First-principles data

1. clean Pt(111), reaction Mo(CO)6 → Mo(CO)5* + CO* (dissociative adsorption), 1.07 nm² surface cell: r²SCAN+rVV10 (remark: its electronic state is in doubt) Mo-C distance at the transition state (a bond that the reaction breaks) 2.65 Å, lower bound on the transition state's imaginary frequency 115 cm-1